hafnium monocarbide (HfC) (P6_3/mmc, hexagonal) was studied in PET-MAD-S 1.6 (machine-learned potential), where its cell volume per atom equals 15 Å³/atom.

A (100) film of Te (about 11 Å thick) was studied in PBEsol, where its work function equals 4.6 eV.

TaVN2 (P31m) was studied in PBE, where its density ρ equals 10.26 g/cm^3, its ⟨d_NN⟩ equals 2.020 angstrom, its length of lattice vector a equals 5.101 angstrom, its lattice constant c equals 5.602 angstrom and its average distance between V and its 3 nearest neighbours equals 2.029 angstrom.

AuCuSn2 (R3) was studied in r2SCAN, where its cell volume per atom equals 21 Å³/atom.